Calculated properties

## monoclinic Ag2HgSnS3Te in Cm, (010) slab, 8.2 Å thick film
HISS results
EA: 4.34 eV

## KInO2 in P63/mmc, (11-20) surface, 6.6 Å film
r2SCAN+D4 results
EA: 2.10 eV

## tetragonal silver zinc phosphate (AgZnPO4) in I-4, (100) slab, 10.2 Å thick film
HSE06 hybrid DFT results
EA: 4.18 eV

## trigonal AlPSiS in P3m1, freestanding sheet, 2L
HSE06+D3 results
remark: doubtful
EA: 5.12 eV

## rhombohedral OsTlO3 in R-3, (10-11) slab, 9.0 Å thick film
DFT (PBEsol) results
EA: 3.55 eV

## BeZnS2, (010)-oriented film, slab thickness ca. 7 Å, Miller indices {110} in the underlying cubic lattice, Te substitution at the outermost S positions
HSE06 hybrid DFT results
EA: 2.90 eV

## trigonal SrAg2Te2 in P-3m1, (10-11) slab, 7.1 Å thick film
r2SCAN meta-GGA results
EA: 3.06 eV

## trigonal LiRaFeF6 in P312, (11-20) slab, 5.3 Å thick film
DFT (PBEsol) results
EA: 4.89 eV

## SrCuBi in P-6m2, (11-20) surface, 13.6 Å film
r2SCAN meta-GGA results
EA: 3.36 eV

## monoclinic InTaO3 in C2/m, (100) slab, 9.5 Å thick film
HSE06 hybrid DFT results
EA: 4.06 eV

## cadmium diiodide (CdI2), neutral vacant cadmium site in a sheet, cell size N_atoms = 36
HSE06 hybrid DFT results
EA: 6.81 eV

## rhombohedral Ba2AuN in R-3m, (11-20) slab, 6.0 Å thick film
r2SCAN meta-GGA results
EA: 2.21 eV

## triclinic HgPF6Br in P1, freestanding sheet, 2L
PBEsol+D3 results
remark: doubtful
EA: 9.78 eV

## Cs2LiFeCl6 in Fm-3m, (110) surface, 10.6 Å film
r2SCAN meta-GGA results
remark: not the ground state
EA: 5.91 eV

## trigonal Rb2NaRhBr6 in P-3m1, (10-10) slab, 12.7 Å thick film
HSE06 hybrid DFT results
EA: 3.21 eV

## orthorhombic InGa2P2Sb in Imm2, (010) slab, 8.2 Å thick film
mTASK results
EA: 3.32 eV

## hexagonal Na3Ba3As2Bi in P-62m, (10-10) slab, 7.1 Å thick film
HSE06 hybrid DFT results
EA: 1.85 eV

## orthorhombic GaAl2As3 in Pmn2_1, (100) slab, 10.0 Å thick film
HSE06 hybrid DFT results
EA: 4.26 eV

## rhombohedral ordered K0.8Na0.2At in R-3m, (11-20) slab, 10.0 Å thick film
HSEsol results
EA: 2.28 eV

## monoclinic ordered W0.5Mo0.5S0.5Te1.5 in P2_1/m, freestanding sheet, 1L
mTASK results
remark: doubtful
EA: 3.67 eV

## rhombohedral neptunyl difluoride (NpO2F2) in R-3m, freestanding sheet, 1L
HISS results
EA: 5.59 eV

## orthorhombic LaCuO3 in Pbcm, (010) slab, 19.0 Å thick film
r2SCAN meta-GGA results
EA: 4.05 eV

## germanium(II) telluride (GeTe), freestanding sheet
WC results
EA: 4.00 eV

## Cs2RbScF6, (110) film, about 13 Å thick (on the ordered crystal's own axes), with Cl for the outermost F
DFT-LDA results
EA: 2.71 eV

## tetragonal NaAg2Cl3 in I4/mmm, (100) slab, 7.8 Å thick film
HISS results
EA: 3.03 eV

## SrCaSn in F-43m, (110) surface, 13.6 Å film
r2SCAN meta-GGA results
EA: 2.74 eV

## ScAg2InO4 in P-3m1, (10-10) surface, 5.6 Å film
HSE06 hybrid DFT results
EA: 3.91 eV

## Cd2HgZn2S5 in Cm, (010) surface, 7.9 Å film
DFT-LDA results
EA: 4.48 eV

## AISe (AgInSe2), (11-20)-oriented film, about 9 Å thick, orientation given in the ordered crystal's axes, with sulfur in place of the outermost selenium
HISS results
EA: 4.58 eV

## trigonal BaCa2P2 in P-3m1, (10-11) slab, 7.2 Å thick film
HISS results
EA: 1.37 eV

## tetragonal silver antimony disulfide (AgSbS2) in P4mm, (100) slab, 8.2 Å thick film
HSE06 hybrid DFT results
EA: 4.31 eV

## Zr3S2Se4, neutral Zr vacancy (next to 4 S and 2 Se) in a sheet, 27-atom cell
DFT-LDA results
remark: doubtful
EA: 5.04 eV